First-principles data

- alpha-cristobalite SiO2 (101) surface, single silanol coverage 4.9 /nm², reaction O-H* + NiCp2 → O-Ni(C5H5)* + CpH (first ligand exchange), surface cell area 1.63 nm²: RPBE//r2SCAN+rVV10 (remark: r2SCAN+rVV10 missed its lab check on barriers) surface reaction barrier from the adsorbed reactant, E_act 1.33 eV, transition-state energy relative to the separated reactants 1.50 eV, effective energy barrier including the desorption step (largest climb from any state to any later state) 1.50 eV
- amorphous Si3N4 with F and NH surface densities of 4.3 and 4.3 nm⁻², respectively, reaction HfCp(NMe2)3 → Hf(C5H5)(NMe2)2* + NMe2* (opening one of the surface's Si-N bonds; HfCp(NMe2)3 = (cyclopentadienyl)tris(dimethylamido)hafnium), 1.16 nm² surface unit cell: HSE06-D3(BJ)//r2SCAN+rVV10 (remark: r2SCAN+rVV10 missed its lab check on barriers; a higher saddle may lie on the way; crowded by its periodic images; its edge-sharing tetrahedra may be unusually reactive; one patch of a glass that a learned potential made; the adsorbed molecule has a nearly broken bond; the saddle covers only part of the step; the slab has a lower form) E_TS − E_IS, with the adsorbed state as initial state (IS) 0.33 eV
- otherwise H-terminated Si(001)-(2×1) with rebonded SB steps, reaction AsH3(g) → AsH2* + H* (dissociative adsorption) at two neighbouring rebonded atoms at a step's foot (bare Ge and bare Ge), surface cell area 4.73 nm²: rev-vdW-DF2//r2SCAN+rVV10 (remark: r2SCAN+rVV10 missed its lab check on barriers) surface reaction barrier from the adsorbed reactant, E_act 0.15 eV, transition-state energy relative to the separated reactants -0.63 eV, reverse activation energy 1.41 eV
- Si(001)-2×1, otherwise covered with H, at +1.5% in-plane strain, reaction Cl* + H* → HCl(g) (recombinative desorption; both atoms leave one Si atom) with both atoms from the first of two neighbouring top atoms that aren't dimerised (SiH-Cl and SiH-H), surface cell area 2.44 nm²: ωB97M-V//r2SCAN+rVV10 with a CCSD(T) cluster correction (remark: r2SCAN+rVV10 missed its lab check on barriers) activation energy 2.99 eV, E_a,rev (from adsorbed products) 0.56 eV
- Ge(100)-(2×1), with one H on each dimer atom, reaction Ge-H* + SiMe3(NMe2) → Ge-SiMe3* + HNMe2 (SiMe3(NMe2) = (dimethylamino)trimethylsilane), 1.28 nm² cell: r2SCAN+rVV10 (remark: this method missed its lab check on barriers) E_TS − E_IS, with the adsorbed state as initial state (IS) 0.83 eV, transition-state energy relative to the separated reactants 0.37 eV
- otherwise H-covered 4H-SiC(0001), reaction NH2* → NH* + H* (decomposition of an adsorbed fragment; the group's H moves to a surface Si atom that is two bonds from its site) at two neighbouring top atoms (Si-NH2 and bare Si), surface cell area 0.98 nm²: ωB97M-V//r2SCAN+rVV10 with a CCSD(T) cluster correction (remark: r2SCAN+rVV10 missed its lab check on barriers) activation energy 1.96 eV, reverse activation energy 0.90 eV